Calculated properties

Calculations on an ordered monolayer of the thiol C6HF5S (R-SH → RS* + ½ H2, R = pentafluorophenyl) on bare (100)-oriented copper surface (3.94 molecules per nm², 2 per cell) with BEEF-vdW on rev-vdW-DF2 geometries (remark: not checked against measurements; without the metal adatoms that real thiolates bind) yield a grafting energy per molecule from the vapour onto the ungrafted surface (favourable when negative) of -1.47 eV.